Calculated properties

Task: estimate the LDA on r2SCAN+rVV10 geometries result for a free-standing (010) film of 5 cation layers cut from polar orthorhombic (Pca21) ZrO2 (polar axis c, bare) (remark: not checked against measurements; it may have no barrier to the lower form; only metastable).
Answer: surface energy γ (mean of both faces) 2.21 J m-2, energy difference E − E_m (m: bulk monoclinic P21/c phase) 778.8 meV per cation and abs(E_vac(top face) − E_vac(bottom face)) 0.05 eV

Q: What does LDA on r2SCAN+rVV10 geometries give for a substrate-free Hf0.5Zr0.5O2 film 6 cation layers thick, cut parallel to the (110) plane of the tetragonal P42/nmc crystal (orientation given in the axes of a 3.6 × 3.6 × 5.2 Å cell, Hf planes alternating with Zr planes, 4 H2O per surface, in-plane cell area 26 Å²) (remark: the same calculation in r2SCAN+rVV10 missed its lab check)?
A: The surface energy γ (mean of both faces, relative to the crystal and free H2O at 0 K) is -1.89 J m-2 and the ΔE per adsorbed H2O with respect to the clean film (negative when adsorption is favored) is -1.669 eV.

Q: What does one-shot HSE06 on r2SCAN+rVV10 orbitals and geometries give for a free-standing (010) film of 6 cation layers cut from monoclinic (P21/c) HfO2 (1×2 cell, bare) (remark: not checked against measurements)?
A: The surface energy γ (mean of both faces) is 1.43 J m-2 and the energy difference E − E_m (m: bulk monoclinic P21/c phase) is 392.6 meV per cation.